Relaxed structures from a DFT study of In at the coincidence interface of Cu(111) with two sheets of graphene

They can include metastable forms and reference structures, such as a clean host or a free molecule. Learned potentials proposed many of the starting structures, and made any amorphous part.

A periodic cell (C52Cu83In), relaxed in r2SCAN+rVV10 with the first 38 atoms held:
136
Lattice="7.5521 4.3602 0 -7.5521 4.3602 0 0 0 22.0995" pbc="T T T"
C -0.976 0.972 15.995
C 1.734 1.643 15.992
C 3.09 1.979 15.993
C -0.589 2.314 15.988
C 0.766 2.649 15.987
C -2.912 2.985 15.992
C -1.557 3.321 15.987
C 3.477 3.32 15.992
C -5.236 3.655 15.992
C 4.833 3.656 15.995
C -3.881 3.991 15.993
C 1.154 3.991 15.98
C 2.509 4.326 15.987
C -6.204 4.662 15.993
C -1.17 4.662 15.98
C 0.186 4.997 15.978
C 5.22 4.997 15.995
C -3.493 5.333 15.992
C -2.138 5.668 15.987
C 2.897 5.668 15.988
C 4.252 6.003 15.995
C 0.573 6.339 15.98
C 1.929 6.674 15.987
C -1.75 7.01 15.988
C -0.395 7.345 15.987
C -0.008 8.686 15.992
Cu -1.072 1.363 19.25
Cu 5.219 3.543 19.25
Cu 3.962 5.725 19.25
Cu 1.446 1.365 19.251
Cu -4.851 3.544 19.251
Cu -2.331 3.541 19.253
Cu 0.188 3.544 19.256
Cu 2.705 3.545 19.253
Cu -3.59 5.722 19.251
Cu -1.074 5.722 19.256
Cu 1.443 5.726 19.256
Cu 0.183 7.905 19.253
Cu -2.326 2.095 1.224
Cu 0.191 2.093 1.233
Cu 2.709 2.087 1.228
Cu -6.104 4.273 1.225
Cu -3.583 4.272 1.225
Cu -1.062 4.276 1.229
Cu 1.452 4.272 1.225
Cu 3.966 4.271 1.224
Cu 6.479 4.276 1.228
Cu -2.326 6.452 1.233
Cu 0.191 6.455 1.225
Cu 2.709 6.453 1.219
Cu -1.071 1.372 3.285
Cu 1.45 1.359 3.285
Cu -4.842 3.547 3.269
Cu 0.201 3.549 3.286
Cu 2.711 3.531 3.269
Cu 5.221 3.549 3.285
Cu -2.311 3.554 3.27
Cu -3.581 5.719 3.285
Cu -1.06 5.732 3.286
Cu 1.452 5.727 3.27
Cu 3.969 5.727 3.269
Cu 0.18 7.915 3.27
Cu 0.175 0.645 5.339
Cu -3.55 2.839 5.289
Cu -1.054 2.827 5.338
Cu 1.45 2.801 5.339
Cu 3.965 2.801 5.339
Cu -4.845 4.992 5.345
Cu -2.312 5.005 5.339
Cu 0.195 5.001 5.346
Cu 2.707 4.955 5.291
Cu 5.22 5.001 5.343
Cu -1.083 7.186 5.339
Cu 1.411 7.199 5.292
Cu -2.252 2.091 7.406
Cu 0.196 2.094 7.404
Cu 2.713 2.096 7.404
Cu 1.416 4.214 7.41
Cu 4.009 4.215 7.406
Cu -6.13 4.336 7.41
Cu -3.549 4.336 7.409
Cu -1.067 4.272 7.405
Cu 6.492 4.272 7.402
Cu -2.322 6.453 7.404
Cu 0.124 6.451 7.41
In 2.711 6.454 7.451
Cu -1.045 1.357 9.454
Cu 1.458 1.389 9.459
Cu -2.334 3.54 9.454
Cu 0.177 3.539 9.46
Cu 5.254 3.537 9.454
Cu 2.717 3.557 9.453
Cu -3.58 5.745 9.459
Cu -1.078 5.714 9.461
Cu 0.209 7.903 9.453
Cu -4.84 3.6 9.581
Cu 1.409 5.699 9.581
Cu 4.02 5.697 9.571
C 0.341 1.322 12.716
C 1.696 1.658 12.711
C -1.983 1.993 12.733
C -0.628 2.328 12.721
C -4.306 2.664 12.73
C -2.951 3 12.731
C 2.083 3 12.714
C 3.438 3.335 12.721
C -5.275 3.67 12.718
C -0.24 3.67 12.714
C 1.115 4.006 12.714
C 6.149 4.005 12.724
C -2.564 4.341 12.72
C 7.505 4.341 12.719
C -1.209 4.677 12.715
C 3.826 4.677 12.731
C -4.888 5.012 12.715
C 5.182 5.012 12.734
C -3.532 5.348 12.716
C 1.502 5.348 12.716
C 2.858 5.683 12.73
C -0.822 6.018 12.713
C 0.534 6.354 12.715
C -3.146 6.689 12.716
C -1.79 7.024 12.718
C 0.921 7.695 12.717
Cu 0.184 0.638 21.284
Cu -3.59 2.817 21.279
Cu -1.071 2.817 21.285
Cu 1.446 2.815 21.286
Cu 3.962 2.814 21.284
Cu -4.849 4.996 21.282
Cu -2.331 4.997 21.285
Cu 0.187 4.997 21.285
Cu 2.704 4.996 21.281
Cu 5.22 4.997 21.28
Cu -1.075 7.178 21.285
Cu 1.443 7.178 21.281

A slab (C52Cu83In), relaxed in r2SCAN+rVV10 with the first 38 atoms held:
136
Lattice="7.5521 4.3602 0 -7.5521 4.3602 0 0 0 31.86" pbc="T T F"
C -0.976 0.972 9.832
C 1.734 1.643 9.83
C 3.09 1.979 9.83
C -0.589 2.314 9.825
C 0.766 2.649 9.824
C -2.912 2.985 9.829
C -1.557 3.321 9.824
C 3.477 3.32 9.829
C -5.236 3.655 9.83
C 4.833 3.656 9.832
C -3.881 3.991 9.83
C 1.154 3.991 9.818
C 2.509 4.326 9.824
C -6.204 4.662 9.83
C -1.17 4.662 9.818
C 0.186 4.997 9.815
C 5.22 4.997 9.832
C -3.493 5.333 9.83
C -2.138 5.668 9.824
C 2.897 5.668 9.825
C 4.252 6.003 9.832
C 0.573 6.339 9.818
C 1.929 6.674 9.824
C -1.75 7.01 9.825
C -0.395 7.345 9.824
C -0.008 8.686 9.829
Cu -1.072 1.363 13.087
Cu 1.446 1.365 13.088
Cu -4.851 3.544 13.088
Cu -2.331 3.541 13.09
Cu 0.188 3.544 13.093
Cu 2.705 3.545 13.09
Cu 5.219 3.543 13.087
Cu -3.59 5.722 13.088
Cu -1.074 5.722 13.093
Cu 1.443 5.726 13.093
Cu 3.962 5.725 13.087
Cu 0.183 7.905 13.09
C 0.321 1.358 6.468
C 1.676 1.693 6.468
C -2.003 2.029 6.468
C -0.648 2.364 6.467
C -4.327 2.699 6.468
C -2.971 3.035 6.468
C 2.063 3.035 6.467
C 3.419 3.37 6.468
C -5.295 3.706 6.468
C -0.26 3.706 6.466
C 1.095 4.041 6.466
C 6.13 4.041 6.468
C -2.584 4.376 6.467
C 7.486 4.377 6.468
C -1.228 4.712 6.466
C 3.806 4.712 6.468
C -4.908 5.047 6.468
C 5.162 5.047 6.468
C -3.552 5.383 6.468
C 1.483 5.383 6.466
C 2.838 5.718 6.467
C -0.841 6.053 6.466
C 0.514 6.389 6.466
C -3.165 6.724 6.468
C -1.809 7.06 6.467
C 0.902 7.73 6.467
Cu 0.185 0.638 15.126
Cu -3.591 2.818 15.126
Cu -1.073 2.817 15.128
Cu 1.445 2.817 15.129
Cu 3.962 2.817 15.126
Cu -4.85 4.997 15.126
Cu -2.333 4.997 15.128
Cu 0.185 4.997 15.13
Cu 2.704 4.998 15.128
Cu 5.221 4.998 15.124
Cu -1.074 7.178 15.127
Cu 1.444 7.178 15.127
Cu -2.328 2.094 17.176
Cu 0.19 2.094 17.177
Cu 2.709 2.094 17.177
Cu -6.103 4.275 17.177
Cu -3.587 4.275 17.177
Cu -1.069 4.274 17.178
Cu 1.449 4.274 17.178
Cu 3.967 4.274 17.177
Cu 6.484 4.274 17.177
Cu -2.327 6.454 17.178
Cu 0.19 6.455 17.178
Cu 2.707 6.455 17.177
Cu -1.068 1.369 19.233
Cu 1.45 1.369 19.235
Cu -4.843 3.548 19.236
Cu -2.326 3.548 19.233
Cu 0.191 3.548 19.235
Cu 2.709 3.548 19.235
Cu 5.226 3.549 19.236
Cu -3.584 5.728 19.235
Cu -1.067 5.729 19.235
Cu 1.45 5.729 19.235
Cu 3.967 5.728 19.234
Cu 0.191 7.909 19.235
Cu 0.189 0.642 21.291
Cu -3.586 2.82 21.293
Cu -1.068 2.822 21.292
Cu 1.448 2.822 21.293
Cu 3.966 2.82 21.293
Cu -4.845 5.002 21.293
Cu -2.327 5 21.291
Cu 0.191 5 21.293
Cu 2.707 5.001 21.292
Cu 5.224 5.002 21.293
Cu -1.068 7.181 21.293
Cu 1.448 7.182 21.293
Cu -2.315 2.102 23.342
Cu 2.705 2.101 23.345
Cu -6.101 4.28 23.342
Cu -3.578 4.279 23.341
Cu 3.969 4.279 23.341
Cu 6.49 4.28 23.341
Cu 0.194 6.45 23.345
Cu -2.322 6.455 23.342
Cu 2.712 6.455 23.341
Cu 0.195 2.107 23.354
Cu -1.055 4.273 23.354
Cu 1.446 4.273 23.355
Cu -1.083 1.338 25.391
Cu 1.474 1.338 25.392
Cu -4.839 3.552 25.375
Cu -2.361 3.551 25.391
Cu 2.752 3.551 25.391
Cu 5.23 3.551 25.375
Cu -3.58 5.731 25.378
Cu 3.971 5.731 25.375
Cu -1.083 5.765 25.392
Cu 1.474 5.766 25.391
Cu 0.195 7.912 25.378
In 0.197 3.552 26.065

A slab (C52Cu84In), relaxed in r2SCAN+rVV10 with the first 38 atoms held:
137
Lattice="7.5521 4.3602 0 -7.5521 4.3602 0 0 0 31.86" pbc="T T F"
C -0.976 0.972 9.832
C 1.734 1.643 9.83
C 3.09 1.979 9.83
C -0.589 2.314 9.825
C 0.766 2.649 9.824
C -2.912 2.985 9.829
C -1.557 3.321 9.824
C 3.477 3.32 9.829
C -5.236 3.655 9.83
C 4.833 3.656 9.832
C -3.881 3.991 9.83
C 1.154 3.991 9.818
C 2.509 4.326 9.824
C -6.204 4.662 9.83
C -1.17 4.662 9.818
C 0.186 4.997 9.815
C 5.22 4.997 9.832
C -3.493 5.333 9.83
C -2.138 5.668 9.824
C 2.897 5.668 9.825
C 4.252 6.003 9.832
C 0.573 6.339 9.818
C 1.929 6.674 9.824
C -1.75 7.01 9.825
C -0.395 7.345 9.824
C -0.008 8.686 9.829
Cu -1.072 1.363 13.087
Cu 1.446 1.365 13.088
Cu -4.851 3.544 13.088
Cu -2.331 3.541 13.09
Cu 0.188 3.544 13.093
Cu 2.705 3.545 13.09
Cu 5.219 3.543 13.087
Cu -3.59 5.722 13.088
Cu -1.074 5.722 13.093
Cu 1.443 5.726 13.093
Cu 3.962 5.725 13.087
Cu 0.183 7.905 13.09
C 0.354 1.265 6.468
C 1.71 1.6 6.468
C -1.969 1.936 6.468
C -0.614 2.271 6.467
C -4.293 2.606 6.468
C -2.938 2.942 6.468
C 2.097 2.942 6.467
C 3.453 3.277 6.468
C -5.261 3.613 6.468
C -0.227 3.613 6.466
C 1.129 3.948 6.466
C 6.164 3.948 6.468
C -2.55 4.283 6.467
C -1.195 4.619 6.466
C 3.84 4.619 6.468
C -4.874 4.954 6.468
C 5.196 4.954 6.468
C -3.518 5.29 6.468
C 1.516 5.29 6.466
C 2.872 5.625 6.467
C -0.807 5.96 6.466
C 0.548 6.296 6.466
C -3.131 6.631 6.468
C -1.776 6.967 6.467
C 0.935 7.637 6.467
C -0.033 8.644 6.468
Cu 0.185 0.638 15.126
Cu -3.592 2.816 15.127
Cu -1.074 2.816 15.127
Cu 1.445 2.817 15.129
Cu 3.961 2.816 15.126
Cu -4.849 4.997 15.126
Cu -2.334 4.995 15.128
Cu 0.185 4.996 15.13
Cu 2.702 4.997 15.126
Cu 5.219 4.998 15.125
Cu -1.074 7.177 15.123
Cu 1.444 7.178 15.128
Cu -2.327 2.093 17.179
Cu 0.188 2.093 17.179
Cu 2.707 2.092 17.179
Cu -6.104 4.274 17.176
Cu -3.588 4.273 17.179
Cu -1.07 4.272 17.176
Cu 1.449 4.274 17.18
Cu 3.965 4.273 17.175
Cu 6.483 4.272 17.173
Cu -2.327 6.453 17.174
Cu 0.188 6.454 17.175
Cu 2.706 6.452 17.179
Cu -1.07 1.363 19.234
Cu 1.448 1.365 19.236
Cu -4.847 3.547 19.236
Cu -2.328 3.547 19.236
Cu 0.188 3.546 19.236
Cu 2.708 3.546 19.236
Cu 5.223 3.546 19.232
Cu -3.585 5.727 19.233
Cu -1.07 5.726 19.232
Cu 1.445 5.728 19.235
Cu 3.965 5.725 19.235
Cu 0.189 7.906 19.232
Cu 0.189 0.638 21.293
Cu -3.589 2.819 21.293
Cu -1.071 2.813 21.29
Cu 1.447 2.818 21.293
Cu 3.964 2.82 21.293
Cu -4.842 5.002 21.291
Cu -2.329 4.998 21.293
Cu 0.186 4.998 21.293
Cu 2.7 5.002 21.29
Cu 5.221 4.998 21.293
Cu -1.071 7.179 21.284
Cu 1.446 7.181 21.293
Cu -2.325 2.091 23.349
Cu 0.192 2.091 23.349
Cu 2.712 2.096 23.349
Cu -6.094 4.279 23.333
Cu -3.581 4.276 23.349
Cu -1.066 4.265 23.334
Cu 1.448 4.276 23.349
Cu 3.96 4.28 23.334
Cu 6.485 4.272 23.338
Cu -2.323 6.456 23.339
Cu 0.19 6.456 23.338
Cu 2.706 6.457 23.349
Cu -1.067 1.36 25.404
Cu 1.458 1.37 25.386
Cu -2.325 3.54 25.387
Cu 0.19 3.54 25.387
Cu -4.837 3.553 25.386
Cu 2.703 3.553 25.387
Cu 5.202 3.561 25.372
Cu -3.578 5.732 25.404
Cu -1.068 5.7 25.372
Cu 1.444 5.731 25.404
Cu 3.96 5.73 25.387
Cu 0.217 7.922 25.369
In -1.064 7.184 27.588

A slab (C52Cu84In), relaxed in r2SCAN+rVV10 with the first 38 atoms held:
137
Lattice="7.5521 4.3602 0 -7.5521 4.3602 0 0 0 31.86" pbc="T T F"
C -0.976 0.972 9.832
C 1.734 1.643 9.83
C 3.09 1.979 9.83
C -0.589 2.314 9.825
C 0.766 2.649 9.824
C -2.912 2.985 9.829
C -1.557 3.321 9.824
C 3.477 3.32 9.829
C -5.236 3.655 9.83
C 4.833 3.656 9.832
C -3.881 3.991 9.83
C 1.154 3.991 9.818
C 2.509 4.326 9.824
C -6.204 4.662 9.83
C -1.17 4.662 9.818
C 0.186 4.997 9.815
C 5.22 4.997 9.832
C -3.493 5.333 9.83
C -2.138 5.668 9.824
C 2.897 5.668 9.825
C 4.252 6.003 9.832
C 0.573 6.339 9.818
C 1.929 6.674 9.824
C -1.75 7.01 9.825
C -0.395 7.345 9.824
C -0.008 8.686 9.829
Cu -1.072 1.363 13.087
Cu 1.446 1.365 13.088
Cu -4.851 3.544 13.088
Cu -2.331 3.541 13.09
Cu 0.188 3.544 13.093
Cu 2.705 3.545 13.09
Cu 5.219 3.543 13.087
Cu -3.59 5.722 13.088
Cu -1.074 5.722 13.093
Cu 1.443 5.726 13.093
Cu 3.962 5.725 13.087
Cu 0.183 7.905 13.09
C 0.364 1.292 6.466
C 1.719 1.627 6.466
C -1.96 1.962 6.466
C -0.605 2.298 6.466
C -4.284 2.633 6.466
C -2.928 2.969 6.466
C 2.106 2.969 6.465
C 3.462 3.304 6.466
C -5.252 3.64 6.466
C -0.217 3.639 6.465
C 1.138 3.975 6.465
C 6.173 3.975 6.466
C -2.541 4.31 6.465
C -1.186 4.646 6.465
C 3.849 4.646 6.466
C -4.865 4.981 6.466
C 5.205 4.981 6.467
C -3.509 5.317 6.466
C 1.525 5.316 6.464
C 2.881 5.652 6.466
C -0.798 5.987 6.464
C 0.557 6.323 6.465
C -3.122 6.658 6.466
C -1.767 6.994 6.466
C 0.944 7.664 6.465
C -0.024 8.671 6.466
Cu 0.186 0.638 15.127
Cu -3.592 2.817 15.127
Cu -1.073 2.816 15.128
Cu 1.445 2.817 15.128
Cu 3.962 2.816 15.125
Cu -4.849 4.997 15.126
Cu -2.333 4.997 15.126
Cu 0.185 4.997 15.129
Cu 2.703 4.998 15.128
Cu 5.22 4.997 15.124
Cu -1.074 7.178 15.126
Cu 1.444 7.179 15.128
Cu -2.328 2.092 17.177
Cu 0.19 2.093 17.181
Cu 2.708 2.094 17.176
Cu -6.103 4.274 17.177
Cu -3.586 4.273 17.176
Cu -1.069 4.273 17.177
Cu 1.448 4.274 17.178
Cu 3.966 4.273 17.175
Cu 6.483 4.274 17.175
Cu -2.327 6.453 17.175
Cu 0.189 6.454 17.177
Cu 2.707 6.454 17.181
Cu -1.069 1.365 19.236
Cu 1.451 1.367 19.236
Cu -4.844 3.549 19.236
Cu -2.328 3.546 19.235
Cu 0.189 3.548 19.236
Cu 2.707 3.547 19.235
Cu 5.225 3.546 19.231
Cu -3.585 5.727 19.231
Cu -1.069 5.727 19.232
Cu 1.446 5.728 19.237
Cu 3.967 5.725 19.236
Cu 0.191 7.908 19.234
Cu 0.192 0.641 21.293
Cu -3.587 2.817 21.293
Cu -1.07 2.817 21.293
Cu 1.445 2.821 21.293
Cu 3.964 2.821 21.286
Cu -4.843 5.002 21.294
Cu -2.328 4.998 21.287
Cu 0.186 5.001 21.294
Cu 2.703 5.001 21.293
Cu 5.224 4.997 21.294
Cu -1.067 7.181 21.286
Cu 1.45 7.182 21.293
Cu -2.324 2.093 23.349
Cu 0.194 2.096 23.349
Cu 2.709 2.1 23.339
Cu -6.097 4.277 23.348
Cu -3.58 4.272 23.339
Cu -1.067 4.272 23.341
Cu 1.45 4.277 23.349
Cu 3.965 4.276 23.341
Cu 6.491 4.276 23.339
Cu -2.324 6.456 23.328
Cu 0.195 6.46 23.34
Cu 2.711 6.456 23.349
Cu -1.064 1.374 25.388
Cu 1.448 1.367 25.388
Cu -4.845 3.546 25.388
Cu 0.196 3.546 25.389
Cu 2.715 3.546 25.402
Cu -2.324 3.554 25.402
Cu 5.229 3.575 25.373
Cu -3.606 5.716 25.37
Cu -1.042 5.717 25.373
Cu 1.457 5.727 25.389
Cu 3.969 5.733 25.389
Cu 0.19 7.907 25.399
In -2.329 6.454 27.595

A slab (C52Cu84In), relaxed in r2SCAN+rVV10 with the first 38 atoms held:
137
Lattice="7.5521 4.3602 0 -7.5521 4.3602 0 0 0 31.86" pbc="T T F"
C -0.976 0.972 9.832
C 1.734 1.643 9.83
C 3.09 1.979 9.83
C -0.589 2.314 9.825
C 0.766 2.649 9.824
C -2.912 2.985 9.829
C -1.557 3.321 9.824
C 3.477 3.32 9.829
C -5.236 3.655 9.83
C 4.833 3.656 9.832
C -3.881 3.991 9.83
C 1.154 3.991 9.818
C 2.509 4.326 9.824
C -6.204 4.662 9.83
C -1.17 4.662 9.818
C 0.186 4.997 9.815
C 5.22 4.997 9.832
C -3.493 5.333 9.83
C -2.138 5.668 9.824
C 2.897 5.668 9.825
C 4.252 6.003 9.832
C 0.573 6.339 9.818
C 1.929 6.674 9.824
C -1.75 7.01 9.825
C -0.395 7.345 9.824
C -0.008 8.686 9.829
Cu -1.072 1.363 13.087
Cu 1.446 1.365 13.088
Cu -4.851 3.544 13.088
Cu -2.331 3.541 13.09
Cu 0.188 3.544 13.093
Cu 2.705 3.545 13.09
Cu 5.219 3.543 13.087
Cu -3.59 5.722 13.088
Cu -1.074 5.722 13.093
Cu 1.443 5.726 13.093
Cu 3.962 5.725 13.087
Cu 0.183 7.905 13.09
In -0.924 1.014 4.111
C 0.428 1.347 6.491
C 1.783 1.681 6.495
C -1.909 2.023 6.49
C -0.546 2.359 6.492
C -4.229 2.688 6.494
C -2.877 3.029 6.495
C 2.164 3.023 6.493
C 3.517 3.357 6.493
C -5.195 3.692 6.495
C -0.157 3.7 6.495
C 1.196 4.029 6.494
C 6.226 4.021 6.49
C -7.515 4.357 6.493
C -2.485 4.366 6.493
C -1.129 4.701 6.493
C 3.898 4.699 6.495
C -4.806 5.034 6.494
C 5.253 5.033 6.492
C -3.453 5.37 6.492
C 1.582 5.37 6.493
C 2.935 5.706 6.494
C -0.742 6.04 6.493
C 0.613 6.374 6.494
C -3.067 6.711 6.493
C -1.714 7.04 6.494
C 1.005 7.712 6.496
Cu 0.186 0.637 15.126
Cu -3.592 2.816 15.126
Cu -1.073 2.816 15.127
Cu 1.445 2.817 15.128
Cu 3.962 2.816 15.126
Cu -4.849 4.997 15.126
Cu -2.333 4.996 15.128
Cu 0.185 4.997 15.13
Cu 2.703 4.997 15.127
Cu 5.22 4.997 15.125
Cu -1.074 7.177 15.127
Cu 1.443 7.178 15.128
Cu -2.327 2.092 17.177
Cu 0.191 2.093 17.178
Cu 2.709 2.093 17.178
Cu -6.103 4.273 17.178
Cu -3.586 4.272 17.178
Cu -1.068 4.273 17.178
Cu 1.45 4.273 17.178
Cu 3.967 4.273 17.177
Cu 6.484 4.273 17.177
Cu -2.327 6.453 17.178
Cu 0.191 6.453 17.178
Cu 2.708 6.453 17.178
Cu -1.069 1.365 19.234
Cu 1.449 1.365 19.235
Cu -4.845 3.545 19.235
Cu -2.327 3.545 19.235
Cu 0.19 3.545 19.235
Cu 2.708 3.545 19.235
Cu 5.225 3.546 19.234
Cu -3.586 5.725 19.235
Cu -1.069 5.726 19.235
Cu 1.449 5.726 19.235
Cu 3.966 5.725 19.234
Cu 0.19 7.906 19.235
Cu 0.19 0.639 21.292
Cu -3.586 2.819 21.292
Cu -1.068 2.819 21.292
Cu 1.449 2.819 21.292
Cu 3.967 2.819 21.292
Cu -4.844 4.999 21.292
Cu -2.327 4.999 21.292
Cu 0.19 4.999 21.292
Cu 2.708 4.999 21.292
Cu 5.225 4.999 21.291
Cu -1.068 7.179 21.292
Cu 1.449 7.179 21.292
Cu -2.322 2.095 23.343
Cu 0.195 2.095 23.343
Cu 2.713 2.095 23.343
Cu -6.098 4.275 23.343
Cu -3.581 4.275 23.343
Cu -1.063 4.275 23.343
Cu 1.454 4.275 23.343
Cu 3.972 4.275 23.343
Cu 6.489 4.275 23.343
Cu -2.322 6.455 23.343
Cu 0.195 6.455 23.343
Cu 2.713 6.455 23.343
Cu -1.064 1.367 25.381
Cu 1.453 1.367 25.382
Cu -4.84 3.547 25.381
Cu -2.323 3.547 25.382
Cu 0.195 3.547 25.382
Cu 2.712 3.547 25.382
Cu 5.229 3.547 25.382
Cu -3.581 5.728 25.382
Cu -1.064 5.728 25.382
Cu 1.453 5.728 25.382
Cu 3.971 5.728 25.381
Cu 0.195 7.908 25.382

A slab (C52Cu84In), relaxed in r2SCAN+rVV10 with the first 38 atoms held:
137
Lattice="7.5521 4.3602 0 -7.5521 4.3602 0 0 0 31.86" pbc="T T F"
C -0.976 0.972 9.832
C 1.734 1.643 9.83
C 3.09 1.979 9.83
C -0.589 2.314 9.825
C 0.766 2.649 9.824
C -2.912 2.985 9.829
C -1.557 3.321 9.824
C 3.477 3.32 9.829
C -5.236 3.655 9.83
C 4.833 3.656 9.832
C -3.881 3.991 9.83
C 1.154 3.991 9.818
C 2.509 4.326 9.824
C -6.204 4.662 9.83
C -1.17 4.662 9.818
C 0.186 4.997 9.815
C 5.22 4.997 9.832
C -3.493 5.333 9.83
C -2.138 5.668 9.824
C 2.897 5.668 9.825
C 4.252 6.003 9.832
C 0.573 6.339 9.818
C 1.929 6.674 9.824
C -1.75 7.01 9.825
C -0.395 7.345 9.824
C -0.008 8.686 9.829
Cu -1.072 1.363 13.087
Cu 1.446 1.365 13.088
Cu -4.851 3.544 13.088
Cu -2.331 3.541 13.09
Cu 0.188 3.544 13.093
Cu 2.705 3.545 13.09
Cu 5.219 3.543 13.087
Cu -3.59 5.722 13.088
Cu -1.074 5.722 13.093
Cu 1.443 5.726 13.093
Cu 3.962 5.725 13.087
Cu 0.183 7.905 13.09
In -0.306 7.239 4.11
C 0.475 1.205 6.498
C 1.828 1.534 6.497
C -1.852 1.871 6.496
C -0.497 2.205 6.496
C -4.174 2.538 6.494
C -2.821 2.875 6.493
C 2.214 2.875 6.495
C 3.567 3.211 6.497
C -5.137 3.546 6.495
C -0.11 3.544 6.493
C 1.245 3.878 6.494
C 6.276 3.887 6.494
C -2.435 4.215 6.493
C -1.082 4.544 6.494
C 3.956 4.553 6.497
C -4.756 4.888 6.495
C 5.308 4.893 6.499
C -3.404 5.222 6.494
C 1.637 5.216 6.495
C 2.989 5.557 6.496
C -0.694 5.886 6.49
C 0.67 6.222 6.492
C -3.022 6.564 6.497
C -1.667 6.898 6.494
C 1.06 7.571 6.492
C 0.087 8.584 6.495
Cu 0.185 0.637 15.126
Cu -3.592 2.817 15.126
Cu -1.074 2.816 15.128
Cu 1.445 2.817 15.128
Cu 3.962 2.816 15.126
Cu -4.85 4.997 15.126
Cu -2.333 4.996 15.128
Cu 0.185 4.997 15.13
Cu 2.703 4.997 15.127
Cu 5.22 4.997 15.125
Cu -1.074 7.177 15.128
Cu 1.443 7.178 15.128
Cu -2.328 2.093 17.177
Cu 0.19 2.093 17.178
Cu 2.708 2.093 17.178
Cu -6.104 4.274 17.178
Cu -3.586 4.273 17.178
Cu -1.069 4.273 17.179
Cu 1.449 4.273 17.179
Cu 3.966 4.273 17.177
Cu 6.483 4.274 17.177
Cu -2.327 6.453 17.178
Cu 0.19 6.454 17.179
Cu 2.707 6.453 17.178
Cu -1.07 1.366 19.235
Cu 1.448 1.366 19.235
Cu -4.846 3.546 19.235
Cu -2.328 3.546 19.235
Cu 0.189 3.546 19.235
Cu 2.707 3.546 19.235
Cu 5.224 3.546 19.235
Cu -3.587 5.726 19.235
Cu -1.07 5.726 19.235
Cu 1.448 5.726 19.235
Cu 3.965 5.726 19.235
Cu 0.189 7.906 19.235
Cu 0.189 0.639 21.292
Cu -3.587 2.819 21.292
Cu -1.069 2.819 21.292
Cu 1.448 2.819 21.292
Cu 3.965 2.819 21.292
Cu -4.846 4.999 21.292
Cu -2.328 4.999 21.292
Cu 0.189 4.999 21.292
Cu 2.707 4.999 21.292
Cu 5.224 5 21.292
Cu -1.069 7.18 21.292
Cu 1.448 7.18 21.292
Cu -2.323 2.095 23.343
Cu 0.194 2.095 23.343
Cu 2.711 2.095 23.343
Cu -6.099 4.276 23.343
Cu -3.582 4.276 23.343
Cu -1.065 4.276 23.343
Cu 1.453 4.276 23.343
Cu 3.97 4.276 23.343
Cu 6.487 4.276 23.343
Cu -2.323 6.456 23.343
Cu 0.194 6.456 23.343
Cu 2.711 6.456 23.343
Cu -1.066 1.368 25.382
Cu 1.452 1.368 25.382
Cu -4.842 3.548 25.382
Cu -2.324 3.548 25.382
Cu 0.193 3.548 25.382
Cu 2.711 3.548 25.382
Cu 5.228 3.548 25.382
Cu -3.583 5.728 25.382
Cu -1.066 5.728 25.382
Cu 1.452 5.728 25.382
Cu 3.969 5.728 25.382
Cu 0.193 7.908 25.382
